Calculated properties

crystal  symmetry  case  method  remark  result
ZnInGaO4 (indium gallium zinc oxide)  #160  boron atom occupying a gallium lattice site, 1×10²⁰ cm⁻³ of off-center boron in the +2 charge state, ordered host model, no scattering by free electrons or holes, mean over crystal directions  PBEsol (partly with r2SCAN force constants) + T-matrix and Boltzmann transport  the same calculation in r2SCAN missed its lab check on dopants that give free carriers; the defect's scattering is probably a little low; the real, disordered material conducts heat much less well  lattice thermal conductivity at 300 K with a boundary scattering length of 20 nm 4.19 W m⁻¹ K⁻¹; lattice thermal conductivity at 300 K with a boundary scattering length of 100 nm 6.61 W m⁻¹ K⁻¹; lattice thermal conductivity at 300 K with a boundary scattering length of 1000 nm 10.7 W m⁻¹ K⁻¹
gaseous C6F6⁺  -  doublet, cation of: hexafluorobenzene  ωB97X-D3(BJ)  -  min. Hirshfeld spin on one C atom 0.05; highest carbon atomic spin population (Hirshfeld) 0.28
H/Si(111), coverage 1.3 H nm⁻², adsorbed on the clean 2×2 adatom/rest-atom reconstruction  -  removal of one surface atom as SiH2(g), 1.53 nm² supercell  rev-vdW-DF2//r2SCAN+rVV10  not checked against measurements; an upper bound  energy of removal at the most favourable site found, using surface ligands where any are needed 5.06 eV
hydrogenated amorphous silicon carbonitride (a-SiCN:H, 39 at.% H, Si36N22C28H54 cell)  -  reaction Si-C + CH3OH → Si-OCH3 + H-C of one molecule with one Si-C bond, mean of representative bonds, n = 3  PBE0-D3(BJ) on r2SCAN+rVV10 geometries  the same calculation in r2SCAN+rVV10 missed its lab check on reaction energies; the glass is a bond-switching model; many such bonds gave no path  energy of the product minus that of the free molecule plus the empty glass 0.69 eV